| Crystal | Method | C-O distance in the transition state (breaking bond) [Å] | Magnitude of the transition state's imaginary frequency (rigid slab) [cm-1] | Net Bader charge on the adsorbate in the transition state [e] | Zero-point correction to the forward barrier [eV] |
|---|---|---|---|---|---|
| elementary step CHOH* + * → CH* + OH* on Mo(321) | rev-vdW-DF2 | 1.71 | 379 | -0.93 | -0.06 |
| the reaction CH2OH* → CH2* + OH* on Rh(211) | rev-vdW-DF2 | 2.40 | 144 | -0.36 | -0.13 |